Simulation summary

| Formula | Space group | System | Functional | Remark | Eem^vert (h⁺ capture, initial q = -2) [eV] | E_abs for hole photoemission to the valence band from q = -1 (vertical) [eV] |
|---|---|---|---|---|---|---|
| monoclinic ZrO₂ | P2₁/c | substitutional Be on the Zr site, total magnetization (μB): 1 for q = -1, 0 for q = -2 | HISS | it has rearranged away from the named sites; one charge is never the lowest (negative U); the host also self-traps holes; such values missed their lab check | 0.09 | 3.04 |